Computed values

DFT-HSE06 run on FeTi₄ (100) (space group I4/m), t_film = 3.5 Å (remark: doubtful: it includes the strain energy of another functional's geometry) finished: γ_surf = 2.42 J/m²
DFT-PBEsol run on BaO₈RuV₂ (101̄0) (space group P3̄m1), t_film = 14.3 Å finished: WF = 4.35 eV